DFT results

gas-phase dissociative ionization e⁻ + Si(OMe)2(OtBu) → Si(OMe)(OtBu)⁺ + OCH3 + 2 e⁻ by B2GP-PLYP-D3(BJ)//ωB97X-D3(BJ) (remark: not checked against measurements) → thermochemical threshold at 0 K 10.97 eV
the gas-phase dissociative electron attachment e⁻ + TaCl4(O2CH) → TaCl4⁻ + O2CH by ωB97M-V//ωB97X-D3(BJ) (remark: not checked against measurements; a ground state's spin is unsure) → thermochemical threshold at 0 K 2.29 eV
gas-phase ion-pair formation e⁻ + SiH2(NHMe2) → SiH(NHMe2)⁺ + H⁻ + e⁻ by B2GP-PLYP-D3(BJ)//ωB97X-D3(BJ) (remark: not checked against measurements) → thermochemical threshold at 0 K 8.72 eV
dissociative attachment process e + SnHCl3 → H⁻ + SnCl3 in the gas phase by B2GP-PLYP-D3(BJ)//ωB97X-D3(BJ) (remark: not checked against measurements) → thermochemical threshold at 0 K 2.33 eV
the gas-phase dissociative electron attachment e⁻ + WO(OMe) → WO + OCH3⁻ by ωB97M-V//ωB97X-D3(BJ) (remark: not checked against measurements; a ground state's spin is unsure) → thermochemical threshold at 0 K 2.82 eV
dissociative attachment process e + OsOCl4 → O⁻ + OsCl4 in the gas phase by ωB97M-V//ωB97X-D3(BJ) (remark: not checked against measurements; a ground state's spin is unsure) → thermochemical threshold at 0 K 2.99 eV
the gas-phase dissociative electron attachment e⁻ + WH2F2 → WH2F⁻ + F by PBE0-D3(BJ)//ωB97X-D3(BJ) (remark: not checked against measurements; a ground state's spin is unsure) → thermochemical threshold at 0 K 4.63 eV
gas-phase ion-pair formation e⁻ + AlCl2(OPh) → AlCl2⁺ + OPh⁻ + e⁻ by PBE0-D3(BJ)//ωB97X-D3(BJ) (remark: not checked against measurements) → thermochemical threshold at 0 K 9.65 eV
gas-phase ion-pair formation e⁻ + InCl2(NEtMe) → InCl(NEtMe)⁺ (rearranged) + Cl⁻ + e⁻ by PBE0-D3(BJ)//ωB97X-D3(BJ) (remark: not checked against measurements) → thermochemical threshold at 0 K 7.14 eV
the gas-phase ion-pair formation e⁻ + Ni(CO)3(NMe3) → Ni(CO)2(NMe3)⁻ + CO⁺ + e⁻ by PBE0-D3(BJ)//ωB97X-D3(BJ) (remark: not checked against measurements; the double hybrid and the other functionals disagree) → thermochemical threshold at 0 K 15.09 eV
gas-phase ion-pair formation e⁻ + GeH2(NMe2) → GeH2⁻ + NMe2⁺ + e⁻ by CCSD(T)//ωB97X-D3(BJ) (remark: not checked against measurements; a ground state's spin is unsure; the ion is taken intact, though it has a lower isomer) → thermochemical threshold at 0 K 10.01 eV
gas-phase dissociative ionization e⁻ + CH2C≡CH → CH2C⁺ + CH + 2 e⁻, parent molecule: propargyl radical by ωB97M-V//ωB97X-D3(BJ) (remark: not checked against measurements) → thermochemical threshold at 0 K 17.84 eV
gas-phase dissociative ionization e⁻ + InMe2I → InMe2⁺ + I + 2 e⁻ by B2GP-PLYP-D3(BJ)//ωB97X-D3(BJ) (remark: not checked against measurements) → thermochemical threshold at 0 K 9.02 eV
electron-induced ion-pair dissociation of gaseous Ir(CO)3(NO) into NO⁺ and Ir(CO)3⁻ by r²SCAN-D4//ωB97X-D3(BJ) (remark: not checked against measurements) → thermochemical threshold at 0 K 9.25 eV
gas-phase dissociative ionization e⁻ + TiCl3(StBu) → TiCl3 + StBu⁺ (rearranged) + 2 e⁻ by B2GP-PLYP-D3(BJ)//ωB97X-D3(BJ) (remark: not checked against measurements) → thermochemical threshold at 0 K 9.42 eV
dissociative attachment process e + NClBr → Br⁻ + NCl in the gas phase by PBE0-D3(BJ)//ωB97X-D3(BJ) (remark: not checked against measurements) → thermochemical threshold at 0 K -1.77 eV
the gas-phase dissociative ionization e⁻ + GeMe3(NMe2) → GeMe2(NMe2) + CH3⁺ + 2 e⁻ by B2GP-PLYP-D3(BJ)//ωB97X-D3(BJ) (remark: not checked against measurements) → thermochemical threshold at 0 K 13.01 eV
gas-phase reaction e + TaO2Cl → TaOCl + O⁺ + 2e by B2GP-PLYP-D3(BJ)//ωB97X-D3(BJ) (remark: not checked against measurements; a ground state's spin is unsure; lacks the spin-orbit correction) → thermochemical threshold at 0 K 20.77 eV
gas-phase reaction e + RuF2Cl2 → RuFCl2 + F⁺ + 2e by B2GP-PLYP-D3(BJ)//ωB97X-D3(BJ) (remark: not checked against measurements; a ground state's spin is unsure; an electronic state is unsure) → thermochemical threshold at 0 K 20.57 eV
ionizing electron–RhF2(NH2) collision in the gas phase that yields the RhF2 cation, a neutral NH2 fragment and 2 free electrons by B2GP-PLYP-D3(BJ)//ωB97X-D3(BJ) (remark: not checked against measurements; a ground state's spin is unsure) → thermochemical threshold at 0 K 12.61 eV
reaction TaO2F(g) + e⁻ → TaO2⁺(g) + F⁻(g) + e⁻ by B2GP-PLYP-D3(BJ)//ωB97X-D3(BJ) (remark: not checked against measurements) → thermochemical threshold at 0 K 11.12 eV
gas-phase dissociative ionization e⁻ + AuMe3 → AuMe2 + CH3⁺ + 2 e⁻ by PBE0-D3(BJ)//ωB97X-D3(BJ) (remark: not checked against measurements) → thermochemical threshold at 0 K 11.68 eV
the gas-phase dissociative ionization e⁻ + ZnCl(OEt) → ZnCl⁺ + OEt + 2 e⁻ by PBE0-D3(BJ)//ωB97X-D3(BJ) (remark: not checked against measurements; a structure keeps a stray imaginary mode) → thermochemical threshold at 0 K 12.25 eV
gas-phase dissociative ionization e⁻ + Si(O)MeCl → Si(O)Me⁺ + Cl + 2 e⁻ by r²SCAN-D4//ωB97X-D3(BJ) (remark: not checked against measurements) → thermochemical threshold at 0 K 12.77 eV